crystal; symmetry; system; theory; remark; defect formation enthalpy ΔHf [eV]
CaRu2BGe2; P4/mmm; neutral V_B defect, 24-atom supercell, referenced to the pure elements; HSE06; doubtful: it includes the strain energy of another functional's geometry; -0.81
InSb2O4Br; P4/mmm; neutral H_i defect, 32-atom supercell, referenced to the pure elements; HSE06; doubtful: it includes the strain energy of another functional's geometry; 1.87